DFT results

formula & symmetry & case & observed & functional & result \\
\hline
Al$_2$CrS$_4$ & I4/m & - & Al2CrS4 (spinel, Fd-3m): density = 3.19 g/cm³ (X-ray density) & r2SCAN+rVV10 & density 2.63 g/cm³; energy above competing phases 59 meV/atom; cohesive energy 4.46 eV/atom \\
La$_3$Cu$_2$S$_2$ & R$\bar{3}$m & - & - & r2SCAN & density 6.05 g/cm³; energy above competing phases 37 meV/atom; cohesive energy 5.08 eV/atom; states at Fermi level 0.81 per eV per atom \\
Sr3Os2Tc2O12 & C2 & - & - & r2SCAN & density 7.18 g/cm³; energy above competing phases 30 meV/atom; cohesive energy 5.64 eV/atom \\
Tl$_4$VO$_5$ & P3 & no spin & - & r2SCAN & density 7.35 g/cm³; cohesive energy 4.13 eV/atom \\
BaGeN$_2$ & I$\bar{4}$2d & - & - & r2SCAN+rVV10 & density 6.34 g/cm³; energy above competing phases 51 meV/atom; cohesive energy 4.68 eV/atom \\
Sb$_2$O$_3$ & Pnma & - & Sb2O3 (phase not stated): density = 5.5 g/cm³, cohesive energy = 4.0547 eV per atom (0 K) & r2SCAN & density 5.25 g/cm³; cohesive energy 4.11 eV/atom \\
C12N8S2 & C2/m & - & - & r2SCAN+D4 & density 1.71 g/cm³; energy above competing phases 448 meV/atom \\
ordered LiHg$_{0.5}$Cd$_{0.5}$OBr$_{0.5}$Cl$_{0.5}$ & Pmma & - & - & PBE & density 5.16 g/cm³; energy above competing phases 34 meV/atom \\